{"formula": "orthorhombic niobium carbide Nb3C4", "sg": "Immm", "case": "cell parameters taken from Nb3B4", "xc": "r2SCAN meta-GGA", "B_0 [GPa]": 270}
{"formula": "tetragonal intermetallic NbRhNi2", "sg": "P4/mmm", "xc": "DFT (PBEsol)", "B_0 [GPa]": 248}
{"formula": "tetragonal silver cadmium aluminum telluride AgCd2AlTe4", "sg": "I-42m", "xc": "HSE06 hybrid DFT", "B_0 [GPa]": 42}
{"formula": "orthorhombic cesium iron selenide Cs2FeSe2", "sg": "Ibam", "xc": "PET-OMat-S (machine-learned potential)", "B_0 [GPa]": 15}
{"formula": "cubic intermetallic LaNi4Ag", "sg": "F-43m", "case": "cell parameters taken from LaPt4Ag", "xc": "PET-OMat-S (machine-learned potential)", "B_0 [GPa]": 24}
{"formula": "orthorhombic ordered Ta0.5Nb0.5", "sg": "Pmm2", "xc": "DFT (PBEsol)", "B_0 [GPa]": 195}
{"formula": "rhombohedral B2 Hf1 O6 Pb1", "sg": "R-3", "xc": "r2SCAN meta-GGA", "B_0 [GPa]": 118}
{"formula": "hexagonal B1 C1 Fe2", "sg": "P-6m2", "xc": "SevenNet-l3i5 (machine-learned potential)", "B_0 [GPa]": 344}
{"formula": "monoclinic F1 H11 Y4", "sg": "Cm", "xc": "DFT (PBEsol)", "B_0 [GPa]": 90}
{"formula": "tetragonal intermetallic VCuCd2", "sg": "P4/mmm", "xc": "r2SCAN meta-GGA", "remark": "not the ground state; doubtful", "B_0 [GPa]": 88}
{"formula": "orthorhombic silver aluminum telluride AgAlTe2", "sg": "Amm2", "xc": "MACE-MPA-0 (machine-learned potential)", "B_0 [GPa]": 33}
{"formula": "monoclinic barium bismuth niobium oxide Ba2BiNbO6", "sg": "C2/m", "xc": "r2SCAN meta-GGA", "B_0 [GPa]": 134}
{"formula": "rhombohedral strontium lanthanum titanium oxide SrLa2TiO6", "sg": "R-3", "case": "cell parameters taken from SrLa2SnO6", "xc": "DFT (PBEsol)", "B_0 [GPa]": 73}
{"formula": "monoclinic barium strontium magnesium telluride BaSr2MgTe4", "sg": "P2/m", "xc": "r2SCAN meta-GGA", "B_0 [GPa]": 36}
{"formula": "In3GaAs2Sb2", "sg": "Amm2", "xc": "PET-OMat-S (machine-learned potential)", "B_0 [GPa]": 45}
{"formula": "trigonal intermetallic MgHf2Ni4Al", "sg": "P-3m1", "xc": "MACE-MPA-0 (machine-learned potential)", "B_0 [GPa]": 146}
{"formula": "monoclinic sodium lithium manganese sulfide NaLiMnS2", "sg": "Cm", "xc": "DFT (PBEsol)", "B_0 [GPa]": 40}
{"formula": "tetragonal intermetallic Hf2Co2Au", "sg": "P4/mbm", "xc": "PET-OMat-S (machine-learned potential)", "B_0 [GPa]": 159}
{"formula": "tetragonal Ca1 Cl2 I2 Rb2", "sg": "I4/mmm", "xc": "DFT (PBEsol)", "B_0 [GPa]": 17}
{"formula": "HfZr2Cu", "sg": "P4/mmm", "xc": "DFT (PBEsol)", "B_0 [GPa]": 116}
{"formula": "BaCuPSe4", "sg": "I-4", "xc": "DFT (PBEsol)", "B_0 [GPa]": 30}
{"formula": "tetragonal intermetallic Fe7Pt3PdNi3", "sg": "P4mm", "case": "cell parameters taken from Fe7Co3PdNi3", "xc": "r2SCAN meta-GGA", "remark": "doubtful: it relaxed to a cell whose proportions differ from the given one's by over 8%", "B_0 [GPa]": 287}
{"formula": "trigonal titanium palladium oxide TiPd2O6", "sg": "P-31m", "xc": "DFT (PBEsol)", "B_0 [GPa]": 223}
{"formula": "monoclinic intermetallic CoCu5", "sg": "C2/m", "xc": "MACE-MPA-0 (machine-learned potential)", "B_0 [GPa]": 138}